formula, system, method, new Ti-N bond length in the product [Å]
β-Si3N4(0001) with 6.0 NH2 and 6.0 NH per nm², "reaction N-H* + Ti(C5Me5)(OMe)3 → N-Ti(C5Me5)(OMe)2* + MeOH (first ligand exchange), 1.50 nm² cell", r²SCAN+rVV10, 1.96